Se replacing Cu at the Σ5 [001](210) symmetrical tilt boundary of fcc Cu (one Se atom per 0.14 nm² of boundary, pulled along its normal at 0 K with the lateral lattice held, 30-site bicrystal 3.6 Å across at its narrowest with boundaries 12 Å apart, strain counted from the clean bicrystal's length, tension positive) was studied in PBEsol (remark: a rearranged structure's, as it has already given way in part), where its normal stress at 15% strain equals 7.0 GPa, its normal stress at 18% strain equals 9.6 GPa and its normal stress at 18.75% strain equals 9.8 GPa.